First-principles data

(110) AlIrMnTa surface in F-43m, #216, 4.3 Å slab by LDA (remark: doubtful) => mean distance to the nearest neighbour 2.431 Å, distance between the film's outermost nuclei 2.324 Å, shortest distance between two atoms 2.341 Å
(11-20) ordered InP0.2As0.8 surface in R3m, #160, 4.3 Å slab by r²SCAN => mean distance to the nearest neighbour 2.561 Å, distance between the film's outermost nuclei 2.745 Å, shortest distance between two atoms 2.487 Å
(110) ordered Sc0.5In0.5N surface in P4/mmm, #123, 9.1 Å slab by GGA-PBEsol => mean distance to the nearest neighbour 2.213 Å, distance between the film's outermost nuclei 6.932 Å, shortest distance between two atoms 2.143 Å
(11-20) Ga4C3 surface in R-3m, #166, 8.4 Å slab by GGA-PBEsol => mean distance to the nearest neighbour 1.980 Å, distance between the film's outermost nuclei 6.887 Å, shortest distance between two atoms 1.938 Å
(11-20) trigonal SrGe2 surface, 10.5 Å slab by GGA-PBE => mean distance to the nearest neighbour 2.793 Å, distance between the film's outermost nuclei 8.744 Å, shortest distance between two atoms 2.518 Å
(101) PtO surface in P4_2/mmc, #131, 5.3 Å slab by GGA-PBEsol => mean distance to the nearest neighbour 1.887 Å, distance between the film's outermost nuclei 3.087 Å, shortest distance between two atoms 1.864 Å
TiCoSi in Pnma, (001) surface, 13.8 Å film by GGA-PBE => mean distance to the nearest neighbour 2.369 Å, distance between the film's outermost nuclei 12.43 Å, shortest distance between two atoms 2.238 Å
(10-11) Zn2SrSb2 surface in P-3m1, #164, 13.8 Å slab by GGA-PBEsol => mean distance to the nearest neighbour 2.769 Å, distance between the film's outermost nuclei 13.67 Å, shortest distance between two atoms 2.571 Å
(100) GaMnGe surface in P4/nmm, #129, 7.9 Å slab by GGA-PBE => mean distance to the nearest neighbour 2.505 Å, distance between the film's outermost nuclei 6.382 Å, shortest distance between two atoms 2.465 Å
(111) L12 NiFe3 surface, 6.0 Å slab by GGA-PBEsol => mean distance to the nearest neighbour 2.466 Å, distance between the film's outermost nuclei 4.201 Å, shortest distance between two atoms 2.457 Å
(100) PdPtSi2 surface in Pmn2_1, #31, 3.5 Å slab by GGA-PBEsol => mean distance to the nearest neighbour 2.411 Å, distance between the film's outermost nuclei 2.550 Å, shortest distance between two atoms 2.411 Å
SnTiSe4 in P2/m, #10, atomically thin sheet, number of layers: 2 by PBE+D3(BJ) => mean distance to the nearest neighbour 2.591 Å, height between the outermost atoms 9.202 Å, mean spacing of the layers 6.011 Å